Calculated properties

Task: estimate the r2SCAN result for L21 TiPd2Al (remark: doubtful: it includes the strain energy of another functional's geometry).
Answer: enthalpy of formation -0.78 eV/atom

Q: What does r2SCAN give for Au2BiSn (space group P-6m2)?
A: The enthalpy of formation is -0.06 eV/atom.

Task: estimate the r2SCAN result for W2Si3 (space group I4/mmm).
Answer: enthalpy of formation -0.06 eV/atom

Task: estimate the LDA result for Ti2TaC2N (space group P-3m1).
Answer: enthalpy of formation -1.33 eV/atom

Task: estimate the PBEsol result for TaWMoAs3 (space group P3m1).
Answer: enthalpy of formation -0.26 eV/atom

Q: What does LDA give for Pb3Se2Te (space group P-3m1)?
A: The enthalpy of formation is -0.47 eV/atom.

Task: estimate the MS2 result for BaAlGeH (space group P3m1).
Answer: enthalpy of formation -0.61 eV/atom

Task: estimate the PET-OMAD-S (machine-learned potential) result for ordered Cd0.5Zn0.5Se0.5Te0.5 (space group R3m).
Answer: enthalpy of formation -0.43 eV/atom

Q: What does PET-OMAD-S (machine-learned potential) give for AlB2P2As (space group I-4m2)?
A: The enthalpy of formation is -0.18 eV/atom.

Task: estimate the PET-OMat-S (machine-learned potential) result for NbWCN (space group P3m1).
Answer: enthalpy of formation -0.35 eV/atom

Task: estimate the PET-OMAD-S (machine-learned potential) result for ordered PtTe0.25S0.75 (space group I-42m).
Answer: enthalpy of formation -0.30 eV/atom

Task: estimate the PBEsol result for ordered Zr0.5Ti0.5N (space group R-3m).
Answer: enthalpy of formation -1.91 eV/atom